DFT results

- Pt3Ni4Cu (I4/mmm): PET-OMat-S (machine-learned potential) (remark: without LO-TO splitting) highest phonon wavenumber at q = 0 (without LO–TO splitting) 241 cm^-1
- CaMgAl₄ (F4̄3m, No. 216): PBEsol (remark: without LO-TO splitting) highest phonon wavenumber at q = 0 (without LO–TO splitting) 387 cm^-1
- MnFe₄Ni₃ (Pmm2, No. 25): MEAM (force field) (remark: without LO-TO splitting) highest phonon wavenumber at q = 0 (without LO–TO splitting) 270 cm^-1
- LiMgIr8Zn2Ga4 (I4/mmm): MACE-MPA-0 (machine-learned potential) (remark: without LO-TO splitting) highest phonon wavenumber at q = 0 (without LO–TO splitting) 447 cm^-1
- In₂Al₆P₅As₃ (P3m1, No. 156): PET-OMAD-S (machine-learned potential) (remark: without LO-TO splitting) highest phonon wavenumber at q = 0 (without LO–TO splitting) 442 cm^-1
- Pb₂Cd₂ZnSe₅ (Cm, No. 8): MACE-MPA-0 (machine-learned potential) (remark: without LO-TO splitting) highest phonon wavenumber at q = 0 (without LO–TO splitting) 189 cm^-1
- Ni₂AuAl₄ (R3̄m, No. 166): PBEsol (remark: without LO-TO splitting) highest phonon wavenumber at q = 0 (without LO–TO splitting) 334 cm^-1
- Fe₇Co₂Al₃ (Cm, No. 8): PET-OMat-S (machine-learned potential) (remark: without LO-TO splitting) highest phonon wavenumber at q = 0 (without LO–TO splitting) 365 cm^-1
- Ag₃PS₄ (I4̄2m, No. 121): PBEsol (remark: without LO-TO splitting) highest phonon wavenumber at q = 0 (without LO–TO splitting) 477 cm^-1
- Ni4Cd3Al (I4/mmm): PBEsol (remark: without LO-TO splitting) highest phonon wavenumber at q = 0 (without LO–TO splitting) 285 cm^-1
- FeNiAl₂ (P4/mmm, No. 123): HSE12s (remark: doubtful: differences from other cells or methods may come from unequal k-meshes, smearings or other settings; without LO-TO splitting) highest phonon wavenumber at q = 0 (without LO–TO splitting) 406 cm^-1
- Y₄PdNi₂Zn (R3̄m, No. 166): MACE-MPA-0 (machine-learned potential) (remark: without LO-TO splitting) highest phonon wavenumber at q = 0 (without LO–TO splitting) 143 cm^-1